compound; symmetry; case; functional; remark; result
3C-SiC; F4̄3m; substitutional Ga on the C site (GaC); r²SCAN; this charge state isn't settled; "Ga–Si nearest-neighbour bond length for charge +3 2.24 angstrom; displacement of Ga from the lattice site in charge state +3 0.10 angstrom; Ga–Si nearest-neighbour bond length for charge +2 2.24 angstrom; displacement of Ga from the lattice site in charge state +2 0.00 angstrom; Ga–Si nearest-neighbour bond length for charge +1 2.18 angstrom; displacement of Ga from the lattice site in charge state +1 0.05 angstrom"
tetragonal ordered Ge₀.₂₅Si₀.₇₅; P4̄m2; substitutional Ga on the Si site (GaSi), at the 2g position of the ordered alloy, a site surrounded by 2 Si and 2 Ge atoms at 2.38 Å on average; HSE06; -; "Ga–Si nearest-neighbour bond length for charge 0 2.38 angstrom; displacement of Ga from the lattice site in charge state 0 0.04 angstrom"